crystal	symmetry	system	functional	density of states N(E) averaged over approximately E_F ± 0.2 eV [states/eV per atom]
TiNbAl6	C2/m	(010) surface, 7.6 Å film	PBEsol	0.630
TaNb2Ge2 (100)	P4/mbm, No. 127	t_film = 6.8 Å	WC	0.955
CoNi2Te2 (110)	Ibam, No. 72	t_film = 10.3 Å	r²SCAN	0.710
AgSn2Bi (001)	Cmcm, No. 63	t_film = 8.5 Å	PBEsol	0.556